Calculated properties

Formula & Symmetry & Case & Functional & Remark & Result \\
\hline
CdS & P6$_{3}$mc, #186 & slip by 1/3[-12-10] on (10-10), cut at d = 2.32 Å, normal strain ε$_{⊥}$ = −3% (tension positive), with the work term of the constant normal stress included & LDA on r2SCAN geometries & not checked against measurements & γ$_{us}$ (normal relaxation only) 581 mJ/m² \\
AlN & P6$_{3}$mc, #186 & slip by 1/3[-12-10] on (10-10), glide-plane interlayer distance 1.78 Å, biaxially compressed by 2% parallel to the slip plane & HSE06 on r2SCAN geometries & not checked against measurements & γ$_{us}$ (normal relaxation only) 2446 mJ/m² \\
Ti & P6$_{3}$/mmc, #194 & slip by 1/3[-12-10] on (10-10) & PBEsol on r2SCAN geometries & not checked against measurements & γ$_{us}$ (normal relaxation only) 270 mJ/m² \\
CoSi2 & Fm-3m & slip by 1/2[1-10] on (111), between atomic planes 1.54 Å apart, under 3% compressive strain along the plane's normal, counting the work against that constant stress & PBEsol on r2SCAN geometries & not checked against measurements & γ$_{us}$ (normal relaxation only) 1788 mJ/m² \\
Ge & Fd$\bar{3}$m, #227 & slip by 1/2[1-10] on (111), shuffle-type slip, interplanar direction compressed by 3%, energy counted with the work against the fixed normal stress & PBEsol on r2SCAN geometries & not checked against measurements & γ$_{us}$ (normal relaxation only) 1218 mJ/m² \\
ZnSe & F$\bar{4}$3m, #216 & slip by 1/2[1-10] on (111), shuffle set, 3% tensile strain normal to the slip plane, including work against the constant normal stress & PBEsol on r2SCAN geometries & not checked against measurements & γ$_{us}$ (normal and lateral relaxation) 741 mJ/m² \\
AlSb & F$\bar{4}$3m, #216 & slip by 1/2[1-10] on (111), shuffle-type slip, 10×10²⁰ e⁻/cm³ of free carriers & DFT-r2SCAN & not checked against measurements & γ$_{us}$ (normal relaxation only) 715 mJ/m²; normalized displacement at the GSFE curve maximum, with atoms relaxed only normal to the fault plane 0.5; τ$_{max}$ (relaxed only along the normal) 5.34 GPa \\
Ga$_{2}$O$_{3}$ & R$\bar{3}$c, #167 & slip by 1/3[01-1-1] on (01-12), interplanar spacing 1.43 Å at the slip plane & PBEsol on r2SCAN geometries & not checked against measurements & γ$_{us}$ (normal relaxation only) 3298 mJ/m² \\
SiC & P6$_{3}$mc, #186 & slip by 1/3[1-100] on (0001), 6H structure, glide set rather than shuffle set & DFT-r2SCAN & not checked against measurements & γ$_{us}$ (normal relaxation only) 3104 mJ/m²; normalized displacement at the GSFE curve maximum, with atoms relaxed only normal to the fault plane 0.5; τ$_{max}$ (relaxed only along the normal) 55.60 GPa; GSFE at full slip (normal relaxation only) 2.3 mJ/m² \\
NbP & I4$_{1}$md, #109 & slip by [1-10] on (112), interplanar spacing 1.82 Å at the slip plane & RPBE on r2SCAN geometries & not checked against measurements & γ$_{us}$ (normal relaxation only) 2732 mJ/m² \\
Cu$_{3}$Ge & Pmmn, #59 & slip by [001] on (010), 2.08 Å separation of the atomic planes across the slip cut, lattice constants a > c > b & DFT-r2SCAN & not checked against measurements & γ$_{us}$ (normal relaxation only) 934 mJ/m²; normalized displacement at the GSFE curve maximum, with atoms relaxed only normal to the fault plane 0.34; τ$_{max}$ (relaxed only along the normal) 10.15 GPa \\
ZnS & F$\bar{4}$3m, #216 & slip by 1/2[1-10] on (111), shuffle-type slip, 2×10²⁰ e⁻/cm³ of free carriers & HSE06 on r2SCAN geometries & not checked against measurements & γ$_{us}$ (normal and lateral relaxation) 824 mJ/m² \\